| formula | space group | case | theory | mean outward shift of the defect site's first shell of neighbours [Å] | largest shift of a host atom [Å] |
|---|---|---|---|---|---|
| MoNiSi | F-43m | neutral Si vacancy, 24-atom cell | DFT (PBEsol) | 0.115 | 0.128 |
| ordered Sn<sub>0.25</sub>Ge<sub>0.75</sub> | P6<sub>3</sub>mc | neutral Ge antisite on the Sn site (GeSn), 32-atom cell | DFT (PBE) | -0.112 | 0.125 |
| Heusler MnCo2Si | Fm-3m | neutral Si vacancy, 32-atom cell | DFT-LDA | 0.005 | 0.043 |
| Ta2O5 | Cmmm | neutral Ta vacancy, 28-atom cell | DFT (PBE) | -0.080 | 1.284 |